La7Rh3 in P6_3mc, #186, r2SCAN structure
functional: r2SCAN + Boltzmann transport with a constant relaxation time
remark: this method missed its lab check on Hall coefficients for a constant mean free path
ordinary Hall coefficient for B ∥ a and ωcτ ≪ 1 at 295 K (RH < 0 for electrons): 3.49 ×10⁻¹⁰ m³/C
low-field ordinary Hall coefficient RH at 295 K for B ∥ c: -0.046 ×10⁻¹⁰ m³/C
ordinary RH at 295 K (low-field limit, directional average, negative if electron-like): 2.31 ×10⁻¹⁰ m³/C

InBi in P4/nmm, r2SCAN structure
functional: PBEsol + Boltzmann transport with a constant mean free path
remark: the same calculation in r2SCAN missed its lab check; without dispersion, so weakly bound layers or chains may lie too far apart; the mean Hall coefficient's sign depends on the scattering that is assumed
ordinary Hall coefficient for B ∥ a and ωcτ ≪ 1 at 295 K (RH < 0 for electrons): 3.59 ×10⁻¹⁰ m³/C
low-field ordinary Hall coefficient RH at 295 K for B ∥ c: 10.8 ×10⁻¹⁰ m³/C
ordinary RH at 295 K (low-field limit, directional average, negative if electron-like): 5.99 ×10⁻¹⁰ m³/C

CrB-type SrGe, r2SCAN structure, axes c < a < b
functional: HSE06 + Boltzmann transport with a constant mean free path
remark: the same calculation in r2SCAN missed its lab check; so anisotropic that a polycrystal's value can lie far from the mean
ordinary Hall coefficient for B ∥ a and ωcτ ≪ 1 at 295 K (RH < 0 for electrons): -20.4 ×10⁻¹⁰ m³/C
ordinary RH at 295 K (H ∥ b, low-field limit, negative if electron-like): 9.32 ×10⁻¹⁰ m³/C
low-field ordinary Hall coefficient RH at 295 K for B ∥ c: -19.1 ×10⁻¹⁰ m³/C
ordinary RH at 295 K (low-field limit, directional average, negative if electron-like): -10.1 ×10⁻¹⁰ m³/C

CaZnSn in P6_3/mmc, #194, r2SCAN structure
functional: PBEsol + Boltzmann transport with a constant relaxation time
remark: the same calculation in r2SCAN missed its lab check on Hall coefficients for a constant mean free path; the mean Hall coefficient's sign depends on the scattering that is assumed; so anisotropic that a polycrystal's value can lie far from the mean
ordinary Hall coefficient for B ∥ a and ωcτ ≪ 1 at 295 K (RH < 0 for electrons): 21.9 ×10⁻¹⁰ m³/C
low-field ordinary Hall coefficient RH at 295 K for B ∥ c: 50.7 ×10⁻¹⁰ m³/C
ordinary RH at 295 K (low-field limit, directional average, negative if electron-like): 31.5 ×10⁻¹⁰ m³/C

BaPdSn3 in I4mm, #107, r2SCAN structure
functional: PBEsol + Boltzmann transport with a constant relaxation time
remark: the same calculation in r2SCAN missed its lab check on Hall coefficients for a constant mean free path; a component's sign depends on the scattering that is assumed
ordinary Hall coefficient for B ∥ a and ωcτ ≪ 1 at 295 K (RH < 0 for electrons): 2.80 ×10⁻¹⁰ m³/C
low-field ordinary Hall coefficient RH at 295 K for B ∥ c: 5.54 ×10⁻¹⁰ m³/C
ordinary RH at 295 K (low-field limit, directional average, negative if electron-like): 3.72 ×10⁻¹⁰ m³/C

Pt3Al in I4/mcm, r2SCAN structure
functional: HSE06 + Boltzmann transport with a constant relaxation time
remark: the same calculation in r2SCAN missed its lab check on Hall coefficients for a constant mean free path; the lattice has imaginary phonons at 295 K in one or more functionals; the mean Hall coefficient's sign depends on the scattering that is assumed
ordinary Hall coefficient for B ∥ a and ωcτ ≪ 1 at 295 K (RH < 0 for electrons): 0.682 ×10⁻¹⁰ m³/C
low-field ordinary Hall coefficient RH at 295 K for B ∥ c: 2.07 ×10⁻¹⁰ m³/C
ordinary RH at 295 K (low-field limit, directional average, negative if electron-like): 1.15 ×10⁻¹⁰ m³/C

GeP3 in R-3m, #166, r2SCAN structure
functional: PBEsol + Boltzmann transport with a constant mean free path
remark: the same calculation in r2SCAN missed its lab check
ordinary Hall coefficient for B ∥ a and ωcτ ≪ 1 at 295 K (RH < 0 for electrons): -2.03 ×10⁻¹⁰ m³/C
low-field ordinary Hall coefficient RH at 295 K for B ∥ c: -2.56 ×10⁻¹⁰ m³/C
ordinary RH at 295 K (low-field limit, directional average, negative if electron-like): -2.20 ×10⁻¹⁰ m³/C

Lu3Ni2Ge3 in Cmcm, #63, r2SCAN structure, axes a < b < c
functional: PBEsol + Boltzmann transport with a constant relaxation time
remark: the same calculation in r2SCAN missed its lab check on Hall coefficients for a constant mean free path; so anisotropic that a polycrystal's value can lie far from the mean
ordinary Hall coefficient for B ∥ a and ωcτ ≪ 1 at 295 K (RH < 0 for electrons): -3.72 ×10⁻¹⁰ m³/C
ordinary RH at 295 K (H ∥ b, low-field limit, negative if electron-like): 5.39 ×10⁻¹⁰ m³/C
low-field ordinary Hall coefficient RH at 295 K for B ∥ c: 12.2 ×10⁻¹⁰ m³/C
ordinary RH at 295 K (low-field limit, directional average, negative if electron-like): 4.64 ×10⁻¹⁰ m³/C

BaRh2B2 in I4/mmm, r2SCAN structure
functional: LAK + Boltzmann transport with a constant relaxation time
remark: the same calculation in r2SCAN missed its lab check on Hall coefficients for a constant mean free path; the mean Hall coefficient's sign depends on the scattering that is assumed
ordinary Hall coefficient for B ∥ a and ωcτ ≪ 1 at 295 K (RH < 0 for electrons): -9.45 ×10⁻¹⁰ m³/C
low-field ordinary Hall coefficient RH at 295 K for B ∥ c: 14.2 ×10⁻¹⁰ m³/C
ordinary RH at 295 K (low-field limit, directional average, negative if electron-like): -1.56 ×10⁻¹⁰ m³/C

BaSb3 in C2/m, #12, r2SCAN structure, axes c < b < a
functional: r2SCAN + Boltzmann transport with a constant mean free path
remark: this method missed its lab check; without dispersion, so weakly bound layers or chains may lie too far apart; the mean Hall coefficient's sign depends on the scattering that is assumed; the bands' parts of the mean Hall coefficient nearly cancel, so unequal scattering could change even its sign; so anisotropic that a polycrystal's value can lie far from the mean
ordinary RH at 295 K (low-field limit, directional average, negative if electron-like): -23.4 ×10⁻¹⁰ m³/C

ZrCuSiAs in P4/nmm, #129, r2SCAN structure
functional: r2SCAN with spin–orbit coupling + Boltzmann transport with a constant relaxation time
remark: the same calculation in r2SCAN missed its lab check on Hall coefficients for a constant mean free path; a component's sign depends on the scattering that is assumed; so anisotropic that a polycrystal's value can lie far from the mean
ordinary Hall coefficient for B ∥ a and ωcτ ≪ 1 at 295 K (RH < 0 for electrons): -5.61 ×10⁻¹⁰ m³/C
low-field ordinary Hall coefficient RH at 295 K for B ∥ c: 4.14 ×10⁻¹⁰ m³/C
ordinary RH at 295 K (low-field limit, directional average, negative if electron-like): -2.36 ×10⁻¹⁰ m³/C

δ-Ni5Ga3, r2SCAN structure, axes c < a < b
functional: PBEsol + Boltzmann transport with a constant relaxation time
remark: the same calculation in r2SCAN missed its lab check on Hall coefficients for a constant mean free path; a component's sign depends on the scattering that is assumed
ordinary Hall coefficient for B ∥ a and ωcτ ≪ 1 at 295 K (RH < 0 for electrons): -0.295 ×10⁻¹⁰ m³/C
ordinary RH at 295 K (H ∥ b, low-field limit, negative if electron-like): -2.08 ×10⁻¹⁰ m³/C
low-field ordinary Hall coefficient RH at 295 K for B ∥ c: 1.11 ×10⁻¹⁰ m³/C
ordinary RH at 295 K (low-field limit, directional average, negative if electron-like): -0.423 ×10⁻¹⁰ m³/C

Ni3AuSi6 in R-3m, #166, r2SCAN structure
functional: r2SCAN + Boltzmann transport with a constant mean free path
remark: this method missed its lab check; so anisotropic that a polycrystal's value can lie far from the mean
ordinary Hall coefficient for B ∥ a and ωcτ ≪ 1 at 295 K (RH < 0 for electrons): 2.24 ×10⁻¹⁰ m³/C
low-field ordinary Hall coefficient RH at 295 K for B ∥ c: 2.27 ×10⁻¹⁰ m³/C
ordinary RH at 295 K (low-field limit, directional average, negative if electron-like): 2.25 ×10⁻¹⁰ m³/C

YMgGa in P-62m, r2SCAN structure
functional: PBEsol + Boltzmann transport with a constant mean free path
remark: the same calculation in r2SCAN missed its lab check; the mean Hall coefficient's sign depends on the scattering that is assumed; so anisotropic that a polycrystal's value can lie far from the mean
ordinary Hall coefficient for B ∥ a and ωcτ ≪ 1 at 295 K (RH < 0 for electrons): -74.6 ×10⁻¹⁰ m³/C
low-field ordinary Hall coefficient RH at 295 K for B ∥ c: 29.1 ×10⁻¹⁰ m³/C
ordinary RH at 295 K (low-field limit, directional average, negative if electron-like): -40.0 ×10⁻¹⁰ m³/C

half-Heusler LiInSn
functional: RPBE + Boltzmann transport with electron-phonon scattering
remark: the same calculation in r2SCAN missed its lab check on Hall coefficients for a constant mean free path
ordinary Hall coefficient R0 in the weak-field limit at 295 K (negative for electron-like carriers): -58.6 ×10⁻¹⁰ m³/C
phonon-limited μH(295 K): 290 cm2/V·s

Zr2Al in I4/mcm, #140, r2SCAN structure
functional: HSE06 + Boltzmann transport with a constant mean free path
remark: the same calculation in r2SCAN missed its lab check
ordinary Hall coefficient for B ∥ a and ωcτ ≪ 1 at 295 K (RH < 0 for electrons): -0.534 ×10⁻¹⁰ m³/C
low-field ordinary Hall coefficient RH at 295 K for B ∥ c: 3.65 ×10⁻¹⁰ m³/C
ordinary RH at 295 K (low-field limit, directional average, negative if electron-like): 0.859 ×10⁻¹⁰ m³/C